First-principles data

r2SCAN run on Zn3Ba2Si4 in C2/m, monoclinic finished: elastic constant (C11) = 136 GPa, elastic constant (C12) = 32.5 GPa, elastic constant (C13) = 23.5 GPa, elastic constant (C22) = 102 GPa, elastic constant (C23) = 36.9 GPa, elastic constant (C33) = 131 GPa
r2SCAN run on Rh6Ta2B in Fm-3m, cubic (remark: metallic, and in good metals electrons carry most of the heat) finished: bulk over shear modulus = 2.39, longitudinal sound speed = 5.71 km/s, transverse sound speed = 2.96 km/s, mean sound speed = 3.32 km/s, Debye temperature = 412 K, minimum lattice thermal conductivity = 1.1 W/(m K)
r2SCAN run on GaIr2Y5 in I4/mcm, tetragonal finished: electrons per atom (filled shells, Y 4d) = 2.0, band centre from the Fermi level (filled shells, Y 4d) = -2.15 eV, electrons per atom (filled shells, Ir 5d) = 8.1, band centre from the Fermi level (filled shells, Ir 5d) = -2.75 eV, electrons per atom (filled shells, Ga 4s) = 1.3, band centre from the Fermi level (filled shells, Ga 4s) = -6.21 eV
r²SCAN shifted to the HSE06 gap run on SnIn2K2O6 in C2/m, monoclinic finished: onset of direct absorption at 1 per μm = 4.45 eV, computed onset above band gap = 0.60 eV, onset of direct absorption at 10 per μm = 4.94 eV, direct absorption at 589 nm = 0.00 per μm, efficiency of an ideal solar cell 0.5 μm thick by direct absorption = 0.0 %
r2SCAN run on AgPd8 in I4/mmm, tetragonal (remark: metallic, and in good metals electrons carry most of the heat) finished: bulk over shear modulus = 3.33, longitudinal sound speed = 4.54 km/s, transverse sound speed = 2.10 km/s, mean sound speed = 2.37 km/s, Debye temperature = 285 K, minimum lattice thermal conductivity = 0.79 W/(m K)
r2SCAN run on Ga4ZnIr3Ca2 in P-4m2, tetragonal finished: quadrupole coupling size (Zn) = 14.4 MHz, highest NQR line (Zn) = 4.32 MHz
r2SCAN run on AcPO4 in P2_1/c, monoclinic finished: distance to the next valence band = 0.00 eV
r2SCAN run on Ti11Pt4Zn9 in Cmmm finished: formation energy = -0.49 eV per atom
r2SCAN run on Cu3MnCa2Ge4 in P-4m2, tetragonal finished: volume = 17.6 Å³ per atom
r2SCAN run on Y2ZrPt9 in P4/mmm finished: field gradient Vzz (Y) = 0.48 ×10²¹ V/m², field gradient's asymmetry (Y) = 0.00, field gradient Vzz (Zr) = -1.23 ×10²¹ V/m², field gradient's asymmetry (Zr) = 0.00, quadrupole coupling size (Zr) = 5.25 MHz, highest NQR line (Zr) = 1.58 MHz
r2SCAN run on La6PdAg in I4/mmm finished: log moment slope with log volume = 1.08, hydrostatic bulk modulus = 35.1 GPa
r2SCAN run on Mn2CoSr8N8 in C2/m, monoclinic finished: magnetisation = 0.033 T, spin polarisation at Fermi level = 100 %
r²SCAN shifted to the HSE06 gap run on Sr3Al2Se6O18 in R-3c, rhombohedral finished: refractive index at 589 nm (across c) = 1.87, refractive index at 589 nm (along c) = 1.73
r2SCAN run on Mg6Y3Ca in P2_1/m, monoclinic finished: mean Bader charge (Ca) = 1.17 e, mean Bader charge (Y) = 0.94 e, mean Bader charge (Mg) = -0.67 e
r²SCAN+rVV10 run on C18H30CoN8O10 in P-1, triclinic finished: energy above hull = 156 meV/atom, cohesive energy = 4.62 eV/atom, density = 1.66 g/cm³
r2SCAN run on ZnIr2Y5 in I4/mcm, tetragonal finished: permittivity at 633 nm (ε1) = -5.2, permittivity at 633 nm (ε2) = 18
r2SCAN run on CaYPt4In2 in P-6m2 finished: width of hyperbolic range = 0.00 eV, mean interband ε2 from 800 to 2500 nm = 41
r2SCAN run on Sc2Ba3O5S in P4/mmm, tetragonal finished: field gradient Vzz (Sc) = 6.50 ×10²¹ V/m², field gradient's asymmetry (Sc) = 0.00, quadrupole coupling size (Sc) = 34.6 MHz, highest NQR line (Sc) = 7.41 MHz, field gradient Vzz (S) = 3.51 ×10²¹ V/m², field gradient's asymmetry (S) = 0.00
r²SCAN+rVV10 run on YbGdSe3 in Cmcm, orthorhombic finished: field gradient Vzz (Gd) = -10.5 ×10²¹ V/m², field gradient's asymmetry (Gd) = 0.86, quadrupole coupling size (Gd) = 323 MHz, highest NQR line (Gd) = 181 MHz
r2SCAN run on Zn8Ir2Rh in Immm, orthorhombic finished: states at Fermi level with spin-orbit coupling = 0.28 per eV per atom, cohesive energy with spin-orbit coupling = 2.98 eV/atom
r2SCAN run on Pd3TiLa2Ge4 in P-4m2, tetragonal finished: formation energy = -0.86 eV per atom
r²SCAN+rVV10 run on In2CaSb in I-4m2, tetragonal finished: wavelength (dip in reflectance) = 700 nm, reflectance (dip in reflectance) = 64 %
r2SCAN run on AgPtIr in P4/nmm, tetragonal finished: plasma frequency = 5.88 eV, rms Fermi velocity = 5.78 ×10⁵ m/s, resistivity times mean free path = 8.93 ×10⁻¹⁶ Ω m², lowest plasma frequency = 4.62 eV, highest plasma frequency = 6.42 eV, resistivity times mean free path along best axis = 7.18 ×10⁻¹⁶ Ω m²
r2SCAN run on RuMn2CoN4 in P1, triclinic finished: log moment slope with log volume = 2.73, hydrostatic bulk modulus = 111 GPa